First-principles data

orthorhombic TiMoSi<sub>2</sub> (titanium molybdenum silicide) (Pmmm) by GGA-PBE → theoretical E<sub>gap</sub> 0.0 eV